Simulation summary

Formula & System & Method & Remark & Result \\
\hline
am-HfO₂ with a surface OH concentration of 6.7 per nm² & F atom (bonded to 2 Hf of the surface) of reacted ClF3 (split into ClF (with no bond to the surface) and 2 × F (on Hf)), adsorption density 0.84 nm⁻² & r²SCAN ΔSCF on r²SCAN+rVV10 geometries & not checked against measurements; one small patch, and a learned potential made the glass; other products may be lower & core-level F 1s binding-energy shift (relative to F bonded to Cl in gaseous ClF3, a mean over 3 such atoms) -4.25 eV; initial-state part of the F 1s shift (relative to F bonded to Cl in gaseous ClF3, a mean over 3 such atoms) -2.92 eV; final-state (screening) part of the F 1s shift (relative to F bonded to Cl in gaseous ClF3, a mean over 3 such atoms) -1.33 eV \\
dimerized Si(100) (2×1) fully covered by NH₂/H pairs, one per dimer, with the NH₂ groups in line along one side of the row & F atom (in C4F6; bonded to C; one of 6 alike) of reacted hexafluorobutadiene (turned into C4H4F6N2 (with H4N2 from the slab, on Si)), adsorption density 0.85 nm⁻² & PBEsol ΔSCF on r²SCAN+rVV10 geometries & not checked against measurements; other products may be lower & core-level F 1s binding-energy shift (relative to F bonded to C in gaseous C4F6, a mean over 6 such atoms) -3.44 eV \\
CH₃-terminated α-cristobalite SiO₂(101) (4.9 Si-CH₃/nm²) & F atom (in CHF2; bonded to C; one of 2 alike) of reacted CF2 (turned into CHF2 (with H from the slab, on C)), adsorption density 0.61 nm⁻² & r²SCAN ΔSCF on r²SCAN+rVV10 geometries & not checked against measurements; other products may be lower & core-level F 1s binding-energy shift (relative to F bonded to C in gaseous CF2) -3.65 eV; initial-state part of the F 1s shift (relative to F bonded to C in gaseous CF2) -2.53 eV; final-state (screening) part of the F 1s shift (relative to F bonded to C in gaseous CF2) -1.12 eV \\